DFT results

[MS2] LiYPtSi (No. 216): formation energy = -0.74 eV/atom
[r2SCAN] EuIrGe2 (No. 166): formation energy = -0.71 eV/atom
[vdW-DF2] TaW2MoP4 (Pmm2): formation energy = -0.34 eV/atom
[vdW-DF3-opt1] InZnGa6 (No. 123) (remark: doubtful: it includes the strain energy of another functional's geometry): formation energy = 0.05 eV/atom
[optB88-vdW] Ni2HfGe2 (No. 139): formation energy = -0.38 eV/atom
[SevenNet-l3i5 (machine-learned potential)] Ba4Pd3PtTe4 (No. 5): formation energy = -1.21 eV/atom
[LAK] RbKBaSrI6 (No. 146) (remark: doubtful: it includes the strain energy of another functional's geometry): formation energy = -2.00 eV/atom
[RPA@r2SCAN] CaBr2 (calcium dibromide) (No. 225): formation energy = -2.34 eV/atom; vs experimental value: CaBr2 (CaCl2 type, Pnnm): formation enthalpy -683 kJ/mol, or -2.36 eV/atom
[HSE06] Mg2AlNbO6 (Fm-3m): formation energy = -2.52 eV/atom
[optB88-vdW] Sn3S2Se4 (No. 164) (remark: doubtful: it includes the strain energy of another functional's geometry): formation energy = -0.43 eV/atom
[HSE06] SbRhF6 (No. 148) (remark: doubtful: it relaxed to a cell whose proportions differ from the given one's by over 8%): formation energy = -2.03 eV/atom
[PET-MAD-S 1.6+D3(BJ) (machine-learned potential)] Y2SSe2 (Immm): formation energy = -2.29 eV/atom
[MACE-MPA-0+D3(BJ) (machine-learned potential)] CaTiO3 (calcium titanium trioxide) (No. 148): formation energy = -3.35 eV/atom; vs experimental value: CaTiO3 (Pnma): formation enthalpy -3.4422 eV/atom (298 K)
[PBEsol] Pt5Sn (No. 12): formation energy = -0.22 eV/atom
[optB86b-vdW] Al4BSb5 (No. 160) (remark: doubtful: it includes the strain energy of another functional's geometry): formation energy = 0.06 eV/atom
[PBEsol] Sn2C (No. 119): formation energy = 0.70 eV/atom
[r2SCAN+D3(BJ)] HgAlSI (No. 156): formation energy = -0.76 eV/atom
[LDA] NaSr2CsCl6 (No. 146) (remark: doubtful: it includes the strain energy of another functional's geometry): formation energy = -2.38 eV/atom
[r2SCAN] Cd5S4Se (Imm2): formation energy = -0.81 eV/atom
[HSE06] AgGaSTe (Cc): formation energy = -0.49 eV/atom
[PBEsol] MgAgGaSe3 (No. 8): formation energy = -0.65 eV/atom
[PBEsol] ordered Ge0.7Si0.3 (No. 160): formation energy = 0.01 eV/atom
[PBEsol+D3] NTe2O (P-1) (remark: doubtful: it includes the strain energy of another functional's geometry): formation energy = 0.04 eV/atom
[vdW-DF2] Co2Ni2AsP (Imma): formation energy = -0.18 eV/atom